Computed values

SZn2Zr4 in C2/m, monoclinic / r²SCAN / elastic constant (C44) 75.7 GPa / elastic constant (C55) 56.5 GPa / elastic constant (C66) 84.7 GPa / elastic constant (C15) -4.6 GPa / elastic constant (C25) 6.6 GPa / elastic constant (C35) -5.5 GPa